{"formula": "Sc₂GeO₄", "sg": "Fd3̄m", "xc": "PBEsol", "volume [Å³/atom]": 13}